Simulation summary

Formula & Space group & Method & E$_{form}$ [eV per atom] \\
\hline
Th8Al4H11 & P-42m & r²SCAN & -0.5 \\
monoclinic V$_2$Cu$_2$O$_7$ & C2/c, No. 15 & r²SCAN & -1.8 \\
Ba8Sb5Cl & I-4 & r2SCAN+rVV10 & -1.5 \\
monoclinic Sn$_2$CeRbCl$_8$ & C2/m, No. 12 & r2SCAN+U & -1.8 \\